DFT results

crystal  space group  case  experiment  functional  remark  result
Sn11ReO24  Pmmm  -  -  r²SCAN  -  formation energy -1.83 eV per atom
InHg₂CuSe₄  Cm  point defect Alᵢ  -  a hydrogen-like model (on r²SCAN+rVV10's band mass)  a hydrogen-like estimate  defect's donor level, below the conduction-band bottom 0.01 eV; defect's deepest level, from the nearer band edge 0.06 eV
Zr₂MgO₅  Cmcm  -  -  PBEsol  -  shear modulus 60 GPa; Young's modulus 159 GPa
CoHo₃Si₂  Pnma  -  -  r²SCAN  -  density 7.96 g/cm³; energy above competing phases 17 meV/atom; states at Fermi level 0.53 per eV per atom
BiTa₃₁  Fm-3m  non-spin-polarized  -  r²SCAN  -  formation energy 0.03 eV per atom
SnSc₂Te₄  C2/m  -  -  r²SCAN+rVV10  -  density 5.35 g/cm³; energy above competing phases 43 meV/atom; cohesive energy 4.17 eV/atom
La2SiO5  P21/c  -  -  r²SCAN+rVV10  -  bulk modulus 109 GPa
In₂BaTe₂Se₂  F222  -  -  HSE06  -  computed least direct gap 2.61 eV
Pt₅Ba₇  C2/m  -  -  r²SCAN+rVV10  -  formation energy -0.72 eV per atom
Cd₂Si₂As₃P  C2  -  -  QSGW with the vertex  -  band gap by QSGW with the vertex 1.96 eV; least direct gap by QSGW with the vertex 1.96 eV
wurtzite MgSe  P63mc  -  MgSe (NaCl type (B1), Fm-3m): formation enthalpy -272 kJ/mol (298 K)  r²SCAN+rVV10  -  formation energy -1.46 eV per atom
Mo₃TiSb₄O₄F₃₆  P1  -  -  r²SCAN+rVV10  the magnetic order is undecided  largest atomic moment 1.73 μB; magnetisation 0.03 T; lead of parallel spins over the best other order 0.0 meV per magnetic atom
Ba4Al5  P63/mmc  (0001) surface  -  r²SCAN  -  adsorption energy of whole H2 in r2SCAN -0.08 eV
AgCuCdSiS4  I-4  neutral Cu vacancy  -  r²SCAN  -  change of the net moment by a vacancy 0.00 μB
InPdSb  F-43m  -  -  r²SCAN+rVV10  -  mean surface energy of the equilibrium shape 0.821 J/m²; share of the equilibrium shape on its main form of face 37 %; flatness of the equilibrium shape 1; elongation of the equilibrium shape 1; sphericity of the equilibrium shape 0.97; formation energy of a 5 nm particle -0.257 eV per atom
ordered BeTe₀.₅Se₀.₅  P-4m2  (100) surface plane  -  band alignment in G0W0 (on r²SCAN's bands)  -  ionisation energy by G0W0 6.62 eV